Rh3 Ta1 Ti4 in P4/mmm, on the lattice of Ti4TaCu3 / r²SCAN / wavenumber of the lowest-lying optical phonon at the Brillouin zone centre (negative if imaginary) 54.98 1/cm
CdZn3Se2Te2 in Pm, -2.4% biaxial strain in the (010) plane / r²SCAN / mean atomic volume 26.4 Å3/atom
Ca2 In1 in I4/mmm / HSE / theoretical energy gap 0.00 eV
Sc2 Se1 Te1 in P6₃/mmc / GGA-PBEsol / wavenumber of the lowest-lying optical phonon at the Brillouin zone centre (negative if imaginary) 81.50 1/cm / phonon-limited basal-plane resistivity at room temperature 29.41 uOhm cm / phonon-limited resistivity along the c axis at room temperature 59.50 uOhm cm / electron-phonon coupling constant λ 0.163 / electronic mean free path at room temperature 11.77 nm
Au2 Cu1 In1 Sb2 in P4̄m2 / HSE (remark: doubtful: it includes the strain energy of another functional's geometry) / formation energy per atom -0.04 eV atom⁻¹
C4 Si1 Ta1 Ti2 in P3m1, -0.8% uniaxial strain along [0001] / OFR2 / average DOS within approximately ±0.2 eV of the Fermi level 0.271 states/eV per atom / E_strained − E_unstrained 0.596 meV per atom / uniaxial tensile stress (negative in compression) -1.657 GPa
AuCoPd2As2 in P-4m2 / TM / average DOS within approximately ±0.2 eV of the Fermi level 0.528 states/eV per atom / spin polarisation near the Fermi level 21.02 % / largest local spin magnetic moment μ_spin 1.389 μ_B
Mo3 Rh1 Ti4 in Pmmm / GGA-PBEsol / wavenumber of the lowest-lying optical phonon at the Brillouin zone centre (negative if imaginary) 99.25 1/cm / electron-phonon coupling constant λ 0.837 / electronic mean free path at room temperature 3.047 nm
B1 Cd1 Mg2 N3 in P6₃/mmc / GAM / Voigt–Reuss–Hill shear modulus 33.41 GPa / polycrystalline Young's modulus (Hill) 89.09 GPa / C11 131.1 GPa / C12 81.75 GPa / C13 41.60 GPa / C33 212.8 GPa
C2 Ge2 Mn3 V1 in P3m1 / GGA-PBEsol / C13 145.9 GPa / C33 324.6 GPa / C44 122.8 GPa / largest local spin magnetic moment μ_spin 1.718 μ_B / VRH Poisson's ratio 0.282 / polycrystalline P-wave velocity 6.653 km s⁻¹
zinc-blende CdTe in F-43m, +3.38% shear strain between [001] and [110] / PET-MAD-S 1.6+D3(BJ) (machine-learned potential) / E_strained − E_unstrained 1.831 meV per atom / shear component of the stress tensor 0.558 GPa
Co1 Fe3 Mn1 Sc1 in R3m / MACE-MPA-0 (machine-learned potential) / formation energy per atom -0.09 eV atom⁻¹
Mo2 O8 Zr1 in Pmn2₁ / B1WC / theoretical min. direct gap 4.698 eV
Al1 Ga1 N2 in R3m, -1% biaxial strain in the (10-10) plane / GGA-PBEsol (remark: without LO-TO splitting) / maximum zone-center phonon frequency (no LO-TO splitting) 792 1/cm
Ag2 As2 Ba1 Ca1 in P3̄m1 / GGA-PBEsol / C44 31.45 GPa / VRH Poisson's ratio 0.253 / polycrystalline P-wave velocity 4.013 km s⁻¹ / transverse acoustic velocity vT in polycrystalline form 2.308 km s⁻¹ / Debye temperature (elastic) 264.8 K
Ag1 Ge1 La1 Mg1 Si1 in C222₁ / GGA-PBEsol / average DOS within approximately ±0.4 eV of the Fermi level 0.424 states/eV per atom / Voigt–Reuss–Hill shear modulus 38.95 GPa / polycrystalline Young's modulus (Hill) 100.5 GPa / highest zone-center phonon frequency of the computed cell 349.7 1/cm / MgLaAgSi₂–MgLaAgGe₂ mixing energy (I4̄m2 endmembers as reference) 2.392 meV per atom / VRH Poisson's ratio 0.290
Bi1 F2 Pb2 Sb1 Zn2 in P4mm / HSE / mean atomic volume 22.5 Å3/atom
Ti6Nb2VZn3 in Cmmm, -2.4% biaxial strain in the (001) plane / HISS / mean atomic volume 16.1 Å3/atom
MgHgSn2P4 in I-4 / r²SCAN / mean atomic volume 25.2 Å3/atom
As1 La1 Ni1 in I4₁md / HSE (remark: without LO-TO splitting) / maximum zone-center phonon frequency (no LO-TO splitting) 243 1/cm
Cu1 Mn1 P2 Sr1 in I4̄m2 / HSE (remark: not the ground state) / net magnetic moment μ 0.80 μ_B/atom
W2Ag in Fmmm / LDA / theoretical energy gap 0.00 eV
Ba1 O3 Si1 in R3̄m, -4.5% uniaxial strain along [1-100] / rigid-ion Morse (force field) / mean atomic volume 12.1 Å3/atom
Pd2Al in Cmc21, on the lattice of Au2Al / HSE (remark: doubtful: it relaxed to a cell whose proportions differ from the given one's by over 8%) / theoretical energy gap 0.00 eV
1T-VSe2 in P-3m1 / HSE06+D3(BJ) / mean atomic volume 19.0 Å3/atom
As1 Hf1 P1 in P4/nmm / r²SCAN / ρ × λ parallel to the c axis 50.47 10⁻¹⁶ Ω m²
P1 Sc2 Sn1 in Cmcm / HSE (remark: without LO-TO splitting) / maximum zone-center phonon frequency (no LO-TO splitting) 375 1/cm
Cd4Br5Cl3 in Pm / MS1 (remark: doubtful: it includes the strain energy of another functional's geometry) / CdBr₂–CdCl₂ mixing energy (R3̄m endmembers as reference) 2.028 meV per atom
S4 Sn2 Te2 Zr1 in P3m1 / rVV10 / wavenumber of the lowest-lying optical phonon at the Brillouin zone centre (negative if imaginary) 15.61 1/cm
In2Al2NP3 in Amm2, -4.5% biaxial strain in the (001) plane / HSE / mean atomic volume 19.2 Å3/atom
Sn3SiS4Te4 in P1 / HSE06+D3(BJ) / theoretical energy gap 1.59 eV
Hg1 I6 Mg2 in C2/m / rVV10 / bulk modulus B 20 GPa